Simulation summary

α-cristobalite SiO2(101) with a single-silanol density of 4.9 × 10^14 cm⁻², etch step (*O)2SiF2 + HF(g) → (*O)SiF3 + *OH (HF breaking the Si-O back bond, with a neighbouring group of the surface as the proton's relay; once the site has reacted with 1 HF), 1.63 nm² surface cell by RPBE//r2SCAN+rVV10 (remark: r2SCAN+rVV10 missed its lab check on barriers) → intrinsic barrier from the adsorbed state 2.00 eV, transition-state energy vs. reactants at infinite separation 1.75 eV, energy barrier for the back reaction 2.05 eV